DFT results

Crystal & Space group & Case & Functional & Remark & Result \\
\hline
CH₃CH₂OH(ads) → CH₃CHOH(ads) + H(ads) on MeCp-covered Rh(111) (1.9 MeCp/nm²) & - & 1.57 nm² cell & optB88-vdW//rev-vdW-DF2 & the same calculation in rev-vdW-DF2 missed its lab check on clean surfaces' barriers; it binds differently on the clean surface; the clean surface's cell may differ in width & difference in gas-referenced transition-state energy between the covered and clean surfaces (covered − clean) 0.07 eV \\
scission of the Si-N bond of Si(NHSiH₃)(OH)₂-NHSiH₃ (a Si3N4 model cluster) by H₂F₃⁻ in aqueous solution & - & 3 further explicit waters, etchant at 1 mol/L, associative path & ωB97M-V/C-PCM//B3LYP-D4 & this method missed its lab check; ωB97M-V's Si-N barriers are far below those from measured etch rates & activation free energy at 25 °C (largest rise from the reactants or any earlier minimum) 58.9 kJ mol⁻¹; decadic logarithm of the Eyring–Polanyi rate per bond in s⁻¹ at 25 °C with etchant at 1 mol dm⁻³ 2.5 \\
luzonite Ga₀.₇₅Al₀.₂₅As & P-43m, cubic & sulfur incorporated on the arsenic sublattice (S_As), an ordered alloy & DD-RSH-CAM & this method missed its lab check & most positive thermodynamically stable charge state 1 e; lowest value of q among the stable charge states 0.00 e \\
reaction SiH3CH3* → CH3* + SiH3* on Ni-terminated δ-Ni2Si(100) (axes b < a < c) precovered with 2.9 PF3 per nm² & - & 1.05 nm² cell & harmonic transition-state theory on rev-vdW-DF2 & this method missed its lab check on clean surfaces' barriers; it may split as it lands; the barrier may be too high, as the path starts above the reactants' lowest state; the layer rearranges into a higher form than its reference, and a lower one may exist & base-10 logarithm of the forward reaction rate constant in s⁻¹ at 200 °C -1.2; base-10 logarithm of the forward reaction rate constant in s⁻¹ at 300 °C 1.2; base-10 logarithm of the forward reaction rate constant in s⁻¹ at 400 °C 2.9 \\
added hydrogen atom in amorphous W₃₆Si₁₄N₅₀ & - & in one cell, at the highest saddle of the easiest endless path, with nearby atoms W 1.68, N 1.89, N 2.15 Å away, without zero-point energy & DFT (r2SCAN) & not checked against measurements; a site's energy may be too low, if the glass itself settled; for H in metallic glasses such barriers are mostly above the measured ones; a learned potential made the glass & activation energy for diffusion 1.98 eV \\
amorphous indium zinc oxide with an atomic In:Zn ratio of 1:2 & - & O atom (bonded to 3 In and 1 Zn at 1.99 to 2.47 Å), defect-free, quenched sample 3 & DFT (r2SCAN) & such values missed their lab check; a learned potential made the glass & ¹⁷O NMR quadrupolar coupling parameter C_Q 1.05 MHz; electric-field-gradient (EFG) asymmetry η 0.60 \\
Si on Ta's site in amorphous Ta40W35Si25 & - & mean over sites & DFT (r2SCAN) & not checked against measurements; a learned potential made the glass; only 2 sites gave a value; sites were chosen for an easy hop of the host's atom & barrier to jump into a neighbouring Ta vacancy 0.19 eV \\
missing O atom with N added, near the boundary of amorphous Al₂O₃ on amorphous InGaZnO₄ & - & 0.2 Å into the amorphous InGaZnO4 from interface 1 & hybrid DFT (HSE06) & one site in one model; the glass itself may hold the carrier; the defect moves or rebonds away from this site; includes a wider rearrangement of the stack; its depth differs with its charge; this method missed its lab check & defect level (+5/+4) above E_V of a-InGaZnO₄ 1.93 eV; defect level (+5/0) above E_V of a-InGaZnO₄ 2.27 eV; defect level (+4/-1) above E_V of a-InGaZnO₄ 2.33 eV \\
near-interface C vacancy, SiO₂ on the polar faces of 4H SiC, model no. 3 & - & 3.8 Å into the 4H-SiC from interface 1, the Si face, (0001), of 4H-SiC against SiO2, at a site bonded to 4 Si & DFT (r2SCAN) & one site in one model; shallow levels aren't counted & stable charge state at the VBM of 4H-SiC 2 e; stable charge state at the CBM of 4H-SiC -2 e \\
short-circuited metal-insulator-metal stack (metal: Ta(111), insulator: wurtzite Al₀.₈₆B₀.₁₄N(0001)) & - & 8 cation planes thick, ordered alloy with zigzag chains of the rarer cation, bcc Ta strained to fit the film, single domain, at the interface that the polarization points away from & r2SCAN+rVV10 & not checked against measurements; an electrode reconstructed; an interface reacted & d(outermost film cations–first electrode plane) 2.27 angstrom; rumpling of the electrode's first atomic plane 0.41 angstrom; QTAIM charge per unit area on the closer half of the electrode 5.11 e/nm²; average net Bader charge of the outermost N in the film -2.23 e; maximum N–cation rumpling at the film's termination (positive for N outward) 0.96 angstrom \\
amorphous mixed oxide of indium, gallium and zinc in the atomic proportions 1:3:6 & - & Zn atom (bonded to 4 O; 3.04 Å from the defect) at an O vacancy (charge +2; the missing O was bonded to 1 In and 3 Zn; nearest metals Zn at 2.2 Å, Zn at 2.2 Å, Zn at 2.3 Å, In at 2.4 Å and Zn at 3.0 Å) & LAK on r2SCAN geometries & such values missed their lab check; a learned potential made the glass; includes a lasting rearrangement of the glass; the sign means little, as η is near 1 & ⁶⁷Zn NQCC (C_Q) 20.2 MHz \\
zinc-blende GaAs & F-43m & As on Ga's site next to C on As's site, charge +1 & DFT (r2SCAN) & such values missed their lab check, which had only other elements; one k-point can split like atoms by about 0.3 eV & initial-state chemical shift of the Ga 2p binding energy with respect to the defect-free host, averaged over 3 atoms located 2.6 Å from the center of the defect 0.37 eV; initial-state chemical shift of the Ga 2p binding energy with respect to the defect-free host, averaged over 3 atoms located 5.2 Å from the center of the defect 0.41 eV \\